With r²SCAN, we obtain for CuAgZn (space group #12) a 3d-projected electron count per Cu site in the occupied bands of 9.8, an occupied Cu 3d band centre relative to E_F of -2.98 eV, a 4d-projected electron count per Ag site in the occupied bands of 9.9, an occupied Ag 4d band centre relative to E_F of -5.35 eV, a 3d-projected electron count per Zn site in the occupied bands of 10 and an occupied Zn 3d band centre relative to E_F of -7.74 eV.